With TASK, we obtain for Y on Hf's site near the interface of monoclinic HfO2(001) on amorphous SiO2 (0.9 Å into the monoclinic HfO2 from interface 2, at a site bonded to 7 O) (remark: one site in one model; a metastable level in HSE06; the same calculation in HSE06 missed its lab check) a thermodynamic transition level ε(+1/0) referenced to the valence band maximum of monoclinic HfO2 of 0.60 eV and a thermodynamic transition level ε(0/-1) referenced to the valence band maximum of monoclinic HfO2 of 0.79 eV.